compound	symmetry	functional	ρ_calc [g/cm³]	ΔE vs. competing phases [meV atom⁻¹]	cohesive energy (E_coh) [eV per atom]	total density of states (TDOS) at E_F [per eV per atom]
Ac5SbSe4	I4/mmm, No. 139	r2SCAN+rVV10	7.98	22	5.30	0.47